BaCdAs2O7 (P-1) by DFT (r2SCAN) -> root-mean-square displacement of Ba along one axis at 0 K 0.039 Å, root-mean-square displacement of Cd along one axis at 0 K 0.041 Å, root-mean-square displacement of As along one axis at 0 K 0.037 Å, root-mean-square displacement of O along one axis at 0 K 0.062 Å
rhombohedral Hg₃(BO₃)₂ (R3̄c) by r2SCAN+rVV10 -> root-mean-square displacement of Hg along one axis at 0 K 0.037 Å, root-mean-square displacement of B along one axis at 0 K 0.055 Å, root-mean-square displacement of O along one axis at 0 K 0.062 Å
B1 LuS by DFT (r2SCAN) -> root-mean-square displacement of Lu along one axis at 0 K 0.035 Å, root-mean-square displacement of S along one axis at 0 K 0.046 Å
triclinic Bi₆RuO₁₂ (P1̄) by DFT (r2SCAN) -> root-mean-square displacement of Bi along one axis at 0 K 0.032 Å, root-mean-square displacement of Ru along one axis at 0 K 0.033 Å, root-mean-square displacement of O along one axis at 0 K 0.064 Å
orthorhombic WMn₂B₄ (Immm) by DFT (r2SCAN) -> root-mean-square displacement of W along one axis at 0 K 0.025 Å, root-mean-square displacement of Mn along one axis at 0 K 0.036 Å, root-mean-square displacement of B along one axis at 0 K 0.053 Å
WC-type NbN (P6̄m2) by DFT (r2SCAN) -> root-mean-square displacement of Nb along one axis at 0 K 0.027 Å, root-mean-square displacement of N along one axis at 0 K 0.049 Å
tetragonal Fe₃Co (P4/mmm) by DFT (r2SCAN) -> root-mean-square displacement of Fe along one axis at 0 K 0.038 Å, root-mean-square displacement of Co along one axis at 0 K 0.037 Å
monoclinic Sr₂ZnBiP (P2₁/m) by r2SCAN+rVV10 -> root-mean-square displacement of Sr along one axis at 0 K 0.047 Å, root-mean-square displacement of Zn along one axis at 0 K 0.050 Å, root-mean-square displacement of Bi along one axis at 0 K 0.037 Å, root-mean-square displacement of P along one axis at 0 K 0.053 Å
rhombohedral Ca₃LaRhO₆ (R3̄c) by DFT (r2SCAN) -> root-mean-square displacement of Ca along one axis at 0 K 0.050 Å, root-mean-square displacement of La along one axis at 0 K 0.035 Å, root-mean-square displacement of Rh along one axis at 0 K 0.031 Å, root-mean-square displacement of O along one axis at 0 K 0.060 Å
Ca2Fe2O5 (Pnma) by r2SCAN+U -> root-mean-square displacement of Ca along one axis at 0 K 0.049 Å, root-mean-square displacement of Fe along one axis at 0 K 0.040 Å, root-mean-square displacement of O along one axis at 0 K 0.058 Å
monoclinic MgCoO₂ (P2₁/m) by r2SCAN+U -> root-mean-square displacement of Mg along one axis at 0 K 0.048 Å, root-mean-square displacement of Co along one axis at 0 K 0.039 Å, root-mean-square displacement of O along one axis at 0 K 0.053 Å
CaCrO3 (Pnma) by r2SCAN+U -> root-mean-square displacement of Ca along one axis at 0 K 0.048 Å, root-mean-square displacement of Cr along one axis at 0 K 0.036 Å, root-mean-square displacement of O along one axis at 0 K 0.055 Å
lautite (CuAsS) by DFT (r2SCAN) -> root-mean-square displacement of Cu along one axis at 0 K 0.051 Å, root-mean-square displacement of As along one axis at 0 K 0.042 Å, root-mean-square displacement of S along one axis at 0 K 0.050 Å
Sc2P3N7 (P-421m) by DFT (r2SCAN) -> root-mean-square displacement of Sc along one axis at 0 K 0.043 Å, root-mean-square displacement of P along one axis at 0 K 0.036 Å, root-mean-square displacement of N along one axis at 0 K 0.051 Å
o-Zr₃N₄ by DFT (r2SCAN) -> root-mean-square displacement of Zr along one axis at 0 K 0.034 Å, root-mean-square displacement of N along one axis at 0 K 0.053 Å
orthorhombic Cu₂NiO₃ (Pmmn) by r2SCAN+U -> root-mean-square displacement of Cu along one axis at 0 K 0.041 Å, root-mean-square displacement of Ni along one axis at 0 K 0.039 Å, root-mean-square displacement of O along one axis at 0 K 0.055 Å
LaO2 (P-1) by DFT (r2SCAN) -> root-mean-square displacement of La along one axis at 0 K 0.034 Å, root-mean-square displacement of O along one axis at 0 K 0.066 Å
monoclinic Sr₂Zr₃O₈ (C2/m) by DFT (r2SCAN) -> root-mean-square displacement of Sr along one axis at 0 K 0.039 Å, root-mean-square displacement of Zr along one axis at 0 K 0.034 Å, root-mean-square displacement of O along one axis at 0 K 0.056 Å
trigonal Ba₃MnSb₂O₆ (P3̄m1) by r2SCAN+U -> root-mean-square displacement of Ba along one axis at 0 K 0.038 Å, root-mean-square displacement of Mn along one axis at 0 K 0.043 Å, root-mean-square displacement of Sb along one axis at 0 K 0.034 Å, root-mean-square displacement of O along one axis at 0 K 0.065 Å
rhombohedral AgZnF₃ (R3̄) by DFT (r2SCAN) -> root-mean-square displacement of Ag along one axis at 0 K 0.051 Å, root-mean-square displacement of Zn along one axis at 0 K 0.047 Å, root-mean-square displacement of F along one axis at 0 K 0.070 Å
hexagonal CdTe (P6₄22) by r2SCAN+rVV10 -> root-mean-square displacement of Cd along one axis at 0 K 0.051 Å, root-mean-square displacement of Te along one axis at 0 K 0.042 Å
rhombohedral Ba₂La₂CoTe₂O₁₂ (R3̄) by r2SCAN+U -> root-mean-square displacement of Ba along one axis at 0 K 0.038 Å, root-mean-square displacement of La along one axis at 0 K 0.033 Å, root-mean-square displacement of Co along one axis at 0 K 0.040 Å, root-mean-square displacement of Te along one axis at 0 K 0.028 Å, root-mean-square displacement of O along one axis at 0 K 0.059 Å
rhombohedral MgIr₃Si₇ (R3̄c) by DFT (r2SCAN) -> root-mean-square displacement of Mg along one axis at 0 K 0.068 Å, root-mean-square displacement of Ir along one axis at 0 K 0.026 Å, root-mean-square displacement of Si along one axis at 0 K 0.047 Å
monoclinic CsFeI₃ (C2/c) by r2SCAN+U+rVV10 -> root-mean-square displacement of Cs along one axis at 0 K 0.057 Å, root-mean-square displacement of Fe along one axis at 0 K 0.055 Å, root-mean-square displacement of I along one axis at 0 K 0.048 Å
orthorhombic AgTaS₃ (Cmcm) by DFT (r2SCAN) -> root-mean-square displacement of Ag along one axis at 0 K 0.057 Å, root-mean-square displacement of Ta along one axis at 0 K 0.028 Å, root-mean-square displacement of S along one axis at 0 K 0.046 Å
fcc Ac by DFT (r2SCAN) -> root-mean-square displacement of Ac along one axis at 0 K 0.042 Å
orthorhombic Cu₃NbSe₂S₂ (Cmm2) by DFT (r2SCAN) -> root-mean-square displacement of Cu along one axis at 0 K 0.051 Å, root-mean-square displacement of Nb along one axis at 0 K 0.034 Å, root-mean-square displacement of Se along one axis at 0 K 0.043 Å, root-mean-square displacement of S along one axis at 0 K 0.050 Å
monoclinic Sn(SO₄)₂·2H₂O (P2₁/c) by r2SCAN+rVV10 -> root-mean-square displacement of Sn along one axis at 0 K 0.036 Å, root-mean-square displacement of H along one axis at 0 K 0.132 Å, root-mean-square displacement of S along one axis at 0 K 0.044 Å, root-mean-square displacement of O along one axis at 0 K 0.065 Å
MgSn4Te5 (R-3m) by r2SCAN+rVV10 -> root-mean-square displacement of Mg along one axis at 0 K 0.069 Å, root-mean-square displacement of Sn along one axis at 0 K 0.046 Å, root-mean-square displacement of Te along one axis at 0 K 0.041 Å
Ni2HfGa (Fm-3m) by DFT (r2SCAN) -> root-mean-square displacement of Ni along one axis at 0 K 0.049 Å, root-mean-square displacement of Hf along one axis at 0 K 0.032 Å, root-mean-square displacement of Ga along one axis at 0 K 0.040 Å
L-SbOF (Pnma) by r2SCAN+rVV10 -> root-mean-square displacement of Sb along one axis at 0 K 0.038 Å, root-mean-square displacement of O along one axis at 0 K 0.063 Å, root-mean-square displacement of F along one axis at 0 K 0.075 Å
hexagonal Nd₃CuSiS₇ (P6₃) by DFT (r2SCAN) -> root-mean-square displacement of Nd along one axis at 0 K 0.035 Å, root-mean-square displacement of Cu along one axis at 0 K 0.049 Å, root-mean-square displacement of Si along one axis at 0 K 0.047 Å, root-mean-square displacement of S along one axis at 0 K 0.050 Å